Calculated properties

Calculations on Na2VSiO5 (P4/nmm, No. 129) with r2SCAN yield a total magnetic moment per atom of 0.11 μB/atom.